Calculated properties

LaThI6 (Pm)
functional: r2SCAN+rVV10
theoretical density: 6.21 g/cc
energy above the lowest-energy combination of other phases: 22 meV atom⁻¹
cohesive energy: 3.96 eV per atom
density of states at the Fermi level: 0.28 per eV per atom

monoclinic SrPbMoO$_5$ (C2/m, monoclinic)
functional: r²SCAN
theoretical density: 5.73 g/cc
energy above the lowest-energy combination of other phases: 79 meV atom⁻¹
cohesive energy: 5.37 eV per atom

orthorhombic Zr$_3$AlN (Cmcm, orthorhombic)
functional: r²SCAN
theoretical density: 5.97 g/cc
energy above the lowest-energy combination of other phases: -44 meV atom⁻¹
cohesive energy: 6.19 eV per atom
density of states at the Fermi level: 0.51 per eV per atom

EuNi2Pt3 (P6/mmm)
functional: r²SCAN
theoretical density: 14.17 g/cc
energy above the lowest-energy combination of other phases: 19 meV atom⁻¹
cohesive energy: 5.32 eV per atom
density of states at the Fermi level: 1.35 per eV per atom

monoclinic FeCo$_2$Si$_2$ (C2/m, monoclinic)
functional: r²SCAN
theoretical density: 7.19 g/cc
energy above the lowest-energy combination of other phases: 53 meV atom⁻¹
cohesive energy: 5.06 eV per atom
density of states at the Fermi level: 0.17 per eV per atom

NaAuSb (Pnma)
functional: PBE0
theoretical density: 7.92 g/cc

hexagonal Na$_2$Pd$_3$Pb$_4$ (P6/mmm, hexagonal)
functional: r²SCAN
theoretical density: 8.73 g/cc
energy above the lowest-energy combination of other phases: 39 meV atom⁻¹
density of states at the Fermi level: 0.57 per eV per atom

rhombohedral AgTaO$_3$ (R$\bar{3}$c, rhombohedral)
functional: r2SCAN+rVV10
theoretical density: 9.32 g/cc
energy above the lowest-energy combination of other phases: -7 meV atom⁻¹
cohesive energy: 6.28 eV per atom
experiment: AgTaO3 (perovskite type): density 9.244 g/cm³ (X-ray cell volume)

Li5Mn3F12 (P-1)
functional: r²SCAN
theoretical density: 3.43 g/cc
energy above the lowest-energy combination of other phases: 21 meV atom⁻¹
cohesive energy: 4.42 eV per atom

tetragonal CsAgCl$_2$ (P4/mbm, tetragonal)
functional: GGA-PBEsol
theoretical density: 3.97 g/cc

tetragonal Mn$_2$RuO$_6$ (P4$_2$/mnm, tetragonal)
functional: r2SCAN+U
theoretical density: 5.75 g/cc
energy above the lowest-energy combination of other phases: -12 meV atom⁻¹
density of states at the Fermi level: 0.16 per eV per atom

CsCu2VSe4 (P21)
functional: r²SCAN
theoretical density: 4.88 g/cc
energy above the lowest-energy combination of other phases: 43 meV atom⁻¹
cohesive energy: 3.73 eV per atom